Simulation summary

formula  system  method  remark  result
clean Si(111)-2×2 with adatoms  band of the bend of SiH bonded to four Si (2 modes per cell) at the reacting site after the step PH3(g) → PH2* + H* (at an adatom and the nearest rest atom (bare Si and bare Si)), cell covering 1.5 square nanometres  rev-vdW-DF2  the product may have lower forms  intensity-weighted average harmonic wavenumber 542 1/cm
amorphous SiO₂ with 4.1 OH/nm²  band of the O-H stretch of hydrogen-bonded OH bonded to Si (the lower in wavenumber of 2 such; one mode per cell) at the reacting site before the step O-H* + SiMe2(NMe2)2 → O-SiMe(NMe2)2* + CH4, cell covering 1.5 square nanometres  r²SCAN+rVV10  such values missed their lab check in r2SCAN+rVV10; one small patch, and a learned potential made the glass  harmonic normal-mode frequency 3443 1/cm; ν̃_harm with H replaced by ²H 2510 1/cm